DFT results

hybrid DFT (HSE06) predicts that Cs2HgCd4SnSe8 (#15) has a calculated min. direct gap of 1.71 eV.
hybrid DFT (HSE06) predicts that CrRh3O6 (#7) has a calculated min. direct gap of 2.89 eV.
hybrid DFT (HSE06) predicts that Mg2GaSbN4 (#121) has a calculated min. direct gap of 2.45 eV and a calculated band gap with SOC of 2.45 eV.
hybrid DFT (HSE06) gives Cu2ZnGeTeS3 (Cm) a calculated min. direct gap of 1.13 eV.
hybrid DFT (HSE06) predicts that LiZnGaSi3AsSe (#166) has a calculated min. direct gap of 0.99 eV.
hybrid DFT (HSE06) predicts that ZnRuO4 (P2/c) has a calculated min. direct gap of 1.28 eV.
hybrid DFT (HSE06) gives Sb2Se5 (P21) a calculated min. direct gap of 1.09 eV.
DFT (r2SCAN) gives GaAlGeSiAs2 (#156) a calculated min. direct gap of 1.48 eV.